DFT results

We ran r2SCAN meta-GGA on a Si dangling bond (backed by three Si) near the interface of SiO2 on Si(001) (model 3) (0.8 Å into the Si from interface 2, total charge 0, reaction: Si• + H2O → Si-OH + H) (remark: one path at one site in one model; the bonds that change differ from those named; the released atom ends up bonded, not free; an end point may not be fully relaxed; the reactants have a lower arrangement; not checked against measurements) and found that its E_a (forward) is 0.86 eV.

When the band of the antisymmetric N-H stretch of weakly hydrogen-bonded NH2 bonded to Si (one mode per cell) at the reacting site after the step N-H* + Ru(EtCp)(dmpd) → N-Ru(EtCp)* + Hdmpd (dmpd = 2,4-dimethylpentadienyl) on β-Si3N4(0001) with surface densities of 6.0 nm⁻² for NH2 and 6.0 nm⁻² for NH (1.5 nm² cell) is calculated with r2SCAN+rVV10 (remark: such values missed their lab check in r2SCAN+rVV10; the product may have lower forms), the ν̃_harm is 3590 1/cm and the harmonic wavenumber with deuterium substituted for hydrogen is 2644 1/cm.

We ran r2SCAN meta-GGA on an N vacancy with added Cl near the interface of Al2O3 on Al0.25Ga0.75N(0001) (1.5 Å into the Al0.25Ga0.75N from interface 1, the Ga face, (0001), of Al0.25Ga0.75N against Al2O3) (remark: one site in one model; shallow levels aren't counted) and found that its preferred charge state in the p-type limit (Fermi level at the Al0.25Ga0.75N VBM) is 2 e and its stable charge state for the Fermi level at the Al0.25Ga0.75N conduction band minimum is 0.00 e.

When Al3Ta (I4/mmm) (D022 structure, under a constant hydrostatic tension of 2 GPa, in shear on (001) along [010], other stresses relaxed, stress and strain counted from the hydrostatic state) is calculated with r2SCAN meta-GGA (remark: past the first instability in r2SCAN), the volumetric strain at a shear strain of 21% is 3.9 %, the volumetric strain at a shear strain of 24.5% is 5.1 %, the volumetric strain at a shear strain of 28% is 6.4 %, the volumetric strain at a shear strain of 29.7% is 7.0 %, the volumetric strain at a shear strain of 31.5% is 7.6 % and the volumetric strain at a shear strain of 33.2% is 8.2 %.